DFT results

β-Si3N4(0001) termination carrying 6.0 NH2 + 6.0 NH per nm², surface N atom (bonded to 2 Si, and to Hf of the adsorbate; 1.4 Å below the adsorbate-free surface's top heavy atom) beside the adsorbed product of the step Hf-N-H* + TiCl4 → Hf-N-TiCl3* + HCl (earlier: HfCl4 binds at N-H and loses Cl as HCl, then NH3 replaces the grafted group's Cl with NH2, releasing HCl (three times)), adsorbed at an areal density of 0.67/nm²; r²SCAN ΔSCF on r²SCAN+rVV10 geometries (remark: its lab check passed, but had no case like this; the product may have lower forms); N 1s core-level binding energy (CLBE, from the surface's pre-adsorption vacuum level, aligned to one measured peak): 399.78 eV; N 1s relative binding energy (substrate line set to zero): -0.64 eV; N 1s BE shift from the substrate line (initial-state part only): -0.49 eV; final-state contribution to the N 1s core-level shift relative to the substrate peak: -0.15 eV